DFT results

Within DFT-r2SCAN, an In atom (bonded to 5 O; 3.59 Å from the defect) at an O vacancy holding one H (charge +1; as H on metal; the missing O was bonded to 3 In; nearest metals In at 1.9 Å, In at 2.2 Å, In at 2.8 Å, In at 3.3 Å and In at 3.6 Å) in amorphous In-Ga-Zn oxide (In:Ga:Zn = 10:1:1) (remark: such values missed their lab check, which had only other elements; a learned potential made the glass) is found to have a ¹¹⁵In C_Q of 161 MHz and an electric-field-gradient (EFG) asymmetry η of 0.79.

An O atom (bonded to 2 In and 1 Zn; 3.41 Å from the defect) at an O vacancy holding one H (charge -1; as H on metal; the missing O was bonded to 3 In and 1 Ga; nearest metals Ga at 1.9 Å, In at 2.6 Å, In at 2.7 Å, In at 3.1 Å and Ga at 3.2 Å) in amorphous InGaZnO4 of low density (5.53 g/cm³) was studied in LAK on r2SCAN geometries (remark: such values missed their lab check; a learned potential made the glass; metals trap two of the electrons, and in HSE06 such forms are almost never as stable as charge +1; includes a lasting rearrangement of the glass), where its electric quadrupole coupling constant C_Q of the O-17 nucleus equals 4.40 MHz.

Ti_4 cluster on α-cristobalite SiO$_2$(101) with 4.9 single silanols per nm² (lowest form found, unreacted with the surface) was studied in rev-vdW-DF2 (remark: the same calculation in r2SCAN+rVV10 missed its lab check; may include a change of the surface itself; rests on an intact structure that is metastable against reacting with the surface), where its average adatom–adatom binding energy per atom of the cluster, isolated-adatom reference (positive = attractive) equals 1.90 eV, its binding energy of one atom to the rest of the adsorbed cluster, relative to an isolated adatom (positive if bound) equals 2.76 eV, its formation energy per atom relative to the bulk metal equals 2.25 eV, its cluster binding energy per atom with respect to atoms in vacuum (> 0 if bound) equals 3.13 eV and its dissociation energy into adsorbed 2-atom and 2-atom clusters equals 1.18 eV.

The reaction HfCp(NMe2)3 → C11H22HfN3* + H* (by C-H scission; HfCp(NMe2)3 = (cyclopentadienyl)tris(dimethylamido)hafnium) at a full inhibitor layer of trimethoxy(propyl)silane (bound by Si(nPr)(OMe)3 → SiC6H15O3* + ½ H2; 1.9 per nm²), less one molecule per cell, on bare ruthenium(0001) (1.57 nm² cell) was studied in optB88-vdW//r2SCAN+rVV10 (remark: not checked against measurements), where its ΔE$_{TS}$ (vs. separated reactants) equals -1.19 eV, its transition-state energy relative to the adsorbed state equals 0.59 eV, its inhibitor-induced shift in transition-state energy (inhibited minus uninhibited surface, each at its best site) equals 0.98 eV and its reaction energy from the separated reactants to the adsorbed products equals -1.94 eV.

Within vdW-DF2, N$_2$ on the bare molybdenum (110) surface (coverage 0.89 per nm², intact) (remark: the same calculation in r2SCAN+rVV10 missed its lab check) is found to have a binding energy to the surface (negative if bound) of -0.70 eV.

a Ga vacancy with added 2 H near the interface of amorphous SiO$_2$ on amorphous InGaZnO$_4$ (2.6 Å into the amorphous InGaZnO4 from interface 1) was studied in DFT-r2SCAN (remark: one site in one model; a metastable level in HSE06; the glass itself may hold the carrier; includes a wider rearrangement of the stack; the same calculation in HSE06 missed its lab check), where its Fermi level above the amorphous InGaZnO$_4$ VBM at which charge states +1 and 0 have equal formation energy equals 1.25 eV.

AsH3 adsorbed on Si(110), with one H on each top Si atom (1.25 nm² cell, gas at 10 Pa) was studied in transition-state theory on r2SCAN+rVV10 (remark: not checked against measurements), where its log10 θ$_{eq}$ of the intact molecule at 250 °C, neglecting reactions equals -9.1.

Within r2SCAN+rVV10, MgCp2 adsorbed on hydroxylated monoclinic HfO2(-111), with 2.3 terminal OH and 2.3 bridging OH per nm² (coverage 0.76 per nm², intact) (remark: partly dissociated, with a bond stretched by over 18%) is found to have a shortest bond from adsorbate C to surface Hf of 2.58 Å, a shortest bond from adsorbate Mg to surface O of 2.03 Å, a largest change in d(Mg–C) from the free to the adsorbed molecule of 0.966 Å, a largest change in C-C bond length on adsorption of -0.035 Å and a largest change in d(C–H) from the free to the adsorbed molecule of 0.013 Å.

Ga-doped 3C-SiC (F-43m, 7.6×10²⁰ cm⁻³, 1.56% of Si sites substituted) (periodic array of neutral dopants, at the undoped r2SCAN lattice, no spin-orbit coupling) was studied in TASK on r2SCAN geometries (remark: the same calculation in HSE06 missed its lab check), where its calculated doped-minus-undoped band gap difference using the host-like band edges equals -0.051 eV.

The reaction Hf(NMe2)4 → C8H23HfN4* + H* (by C-H scission; Hf(NMe2)4 = tetrakis(dimethylamido)hafnium) at a full inhibitor layer of 1,3-dimethylimidazol-2-ylidene (bound by IMe → C5H7N2* + ½ H2; 3.4 per nm²) on bare tungsten(110) (1.48 nm² cell, gas at 10 Pa) was studied in transition-state theory on optB88-vdW//r2SCAN+rVV10 (remark: not checked against measurements; assumes that the H is carried off; with estimated vibrations), where its log10 of the net rate per site in s⁻¹ at 150 °C, ignoring competing reactions equals -14.7, its log10 of the net rate per site in s⁻¹ at 250 °C, ignoring competing reactions equals -13.2 and its log10 of the net rate per site in s⁻¹ at 350 °C, ignoring competing reactions equals -12.1.

Within DFT-r2SCAN, an O atom (bonded to 2 In and 2 Zn; 3.28 Å from the defect) at an O vacancy (charge +2; the missing O was bonded to 3 In and 1 Zn; nearest metals Zn at 1.7 Å, In at 2.6 Å, In at 2.7 Å, In at 2.8 Å and Zn at 3.2 Å) in amorphous In-Zn oxide (In:Zn = 1:3) (remark: not checked against measurements; a learned potential made the glass; includes a lasting rearrangement of the glass; without the cell's charged background, about 0.2 eV higher per unit of positive charge; with the core hole its sign may differ) is found to have an O 1s binding energy shift without final-state effects, relative to the O average in the defect-free film of -0.02 eV and an initial-state O 1s core-level binding energy shift relative to the same atom in the defect-free structure of 0.03 eV.

Within RPBE//rev-vdW-DF2, AlClI(a) → AlI(a) + Cl(a) on the Al-terminated (110) face of Al$_3$Ta is found to have a transition-state energy relative to the adsorbed reactant of 0.50 eV.

Within HSE06+rVV10 on r2SCAN+rVV10 geometries, single Cu atom on freestanding pristine monolayer InSe (remark: not checked against measurements; may not be converged) is found to have a cross-layer diffusion barrier from the global-minimum site of 0.62 eV.

As on N's site next to F on N's site in wurtzite GaN [P63mc] (charge 0, atom: Ga with 2 N at 1.98 to 1.99 Å, 1 As at 2.33 Å, 1 Ga at 2.48 Å and 1 F at 2.57 Å, 2.3 Å from the defect) was studied in r2SCAN ΔSCF (remark: such values missed their lab check, which had only other elements), where its ΔBE(Ga 2p) vs. defect-free bulk equals -0.65 eV, its initial-state term of ΔE$_B$(Ga 2p) (defective minus perfect crystal) equals -0.14 eV and its ΔE$_B$(Ga 2p) due to final-state effects (vs. the pristine host) equals -0.51 eV.

Within r2SCAN+rVV10//rev-vdW-DF2, the elementary step *HI → *H + *I on Cu(111) (remark: the same calculation in rev-vdW-DF2 missed its lab check; the path may rise further; only an estimate, as no saddle converged) is found to have a transition-state energy relative to the adsorbed reactant of 0.01 eV and an E$_{TS}$ − E(gas-phase reactant) of -0.45 eV.

A substitutional Fe impurity at the Mg site in tetragonal MgF$_2$ was studied in DFT-r2SCAN, where its unpaired-spin count for q = +1 equals 5, its unpaired-spin count for q = 0 equals 4, its unpaired-spin count for q = -1 equals 3, its μ_Fe in the PAW sphere at defect charge state q = +1 equals 4.30 Bohr magnetons, its μ_Fe in the PAW sphere at defect charge state q = 0 equals 3.71 Bohr magnetons and its μ_Fe in the PAW sphere at defect charge state q = -1 equals 2.95 Bohr magnetons.